First-principles data

[r2SCAN+rVV10] BaHfBi2 (space group R-3m): optical dielectric constant (real part, 633 nm) = 3.6, ε_2 at 633 nm = 11
[r²SCAN] IrKO6Te (space group Imma): m_e* along a = 0.76 mₑ, electron effective mass along c = 1.0 mₑ, electron effective mass m_e* along the b direction = 3.0 mₑ
[r²SCAN] Cu2Sn (space group P4/nmm): spectral reflectance R(λ) at 450 nm = 63 %, spectral reflectance R(λ) at 550 nm = 57 %, spectral reflectance R(λ) at 633 nm = 75 %, spectral reflectance R(λ) at 650 nm = 77 %
[r²SCAN] PrPd2Ga (space group Pnma): Pr 5d partial density of states at the Fermi level per eV per Pr atom = 0.58, Pd 4d partial density of states at the Fermi level per eV per Pd atom = 0.18, Ga 4s partial density of states at the Fermi level per eV per Ga atom = 0.053, Ga 4p partial density of states at the Fermi level per eV per Ga atom = 0.62
[r²SCAN] Ti5WRu6 (space group Immm), 99Ru Mössbauer spectrum: average Mössbauer isomer shift (IS) referenced to ruthenium metal = 0.02 mm/s
[r²SCAN] InSc2Si (space group Amm2): bare Drude plasma energy = 3.55 eV, unscreened plasma energy (minimum over polarisation directions) = 2.38 eV, lowest volume plasmon energy E_p = 13.96 eV, solar absorptance at zero transmittance = 51 %, daylight transmission at 10 nm thickness = 28 %, hyperbolic window width = 0.00 eV
[r²SCAN] LaTi2Co2 (space group I4/mmm): resistivity–mean free path product along the worst axis = 17.8 ×10⁻¹⁶ Ω m²
[r²SCAN] Co4La3Si4 (space group I-43m): Si 3p orbital occupancy per atom = 2.9, silicon 3p band centre (filled states only, Fermi level at zero) = -3.02 eV
[r2SCAN+rVV10] γ-O2Se: stiffness matrix element C44 = 10.1 GPa, stiffness matrix element C55 = 13.2 GPa, stiffness matrix element C66 = 17.5 GPa
[r²SCAN] InMg4Pt15 (space group P4/mmm): D(E_F) = 0.89 per eV per atom
[r²SCAN] Cu6GaZn8 (space group R-3): resistivity–mean free path product along the worst axis = 10.2 ×10⁻¹⁶ Ω m²
[r²SCAN] Ac4CeN5 (space group I4): Ce 5d partial density of states at the Fermi level per eV per Ce atom = 0.062, Ce 4f partial density of states at the Fermi level per eV per Ce atom = 3.16, Ac 6d partial density of states at the Fermi level per eV per Ac atom = 0.10, Ac 5f partial density of states at the Fermi level per eV per Ac atom = 0.018, N 2p partial density of states at the Fermi level per eV per N atom = 0.015